Calculated properties

Crystal  Case  Theory  Remark  Sr 3d core-electron binding energy shift ΔCEBE referenced to defect-free bulk (initial-state model, mean of 8 atoms at a distance of 3.5 Å from the defect centre) [eV]  Defect-induced change in the 2p binding energy of one titanium atom 4.0 Å from the center of the defect (initial-state model, relative to the perfect crystal) [eV]  Defect-induced change in the 2p binding energy of one titanium atom 5.5 Å from the center of the defect (initial-state model, relative to the perfect crystal) [eV]
antiferrodistortive SrTiO3  Re_Ti, net charge +3 e  r²SCAN  such values missed their lab check, which had only other elements  0.04  -0.01  0.07